{"compound": "β-Si3N4(0001) with 6.0 NH2 and 6.0 NH per nm²", "system": "band of the bend of NH bonded to two Si (the lower in wavenumber of 2 such; one mode per cell) at the reacting site before the step N-H* + Hf(NEtMe)4 → N-Hf(NEtMe)3* + HNEtMe, 1.5 nm² cell", "method": "r2SCAN+rVV10", "remark": "not checked against measurements", "IR band intensity per simulation cell (electric field along the surface normal) [km/mol]": 0.2}
{"compound": "Si", "space_group": "Fd-3m", "system": "Re on Si's site at the Frank partial of interstitial type, Burgers vector 1/3⟨111⟩, line along ⟨110⟩, fault plane (111), core structure: 5/7 ring, with every atom fourfold, one defect per 15.4 Å of line", "method": "HSE06 on r2SCAN geometries", "remark": "the same calculation in r2SCAN missed its lab check", "defect–dislocation binding energy for q = -1, positive for attraction [eV]": 1.48, "defect–dislocation binding energy for q = 0, positive for attraction [eV]": 1.42}
{"compound": "Si₄₂C₁₀O₆₄ model of amorphous silicon oxycarbide containing 9 at.% carbon and no hydrogen", "system": "reaction Si-C + HBr → Si-Br + H-C of one molecule with one Si-C bond, in the product, for one typical 1.85 Å Si–C bond, with the attacked Si bonded to 3 O and 1 C and the leaving C to 4 Si at 106°, 114° and 122° to the bond", "method": "r2SCAN+rVV10", "remark": "the glass is a bond-switching model", "Bader charge on the attacked Si atom [e]": 3.12, "Bader charge of the leaving carbon [e]": -2.12, "net atomic charge of the molecule's Br from Bader analysis [e]": -0.67, "Bader effective charge of the H atom that undergoes transfer [e]": 0.08}
{"compound": "α-GaN", "system": "Ga-site Fe paired with Ga-site Mg, charge 0, Cs symmetry, local vibrational mode: the 3rd highest of 3, in a phonon gap", "method": "PBEsol at r2SCAN's lattice", "remark": "its lab check passed, but had no case like this", "harmonic wavenumber ν̃ [cm⁻¹]": 351}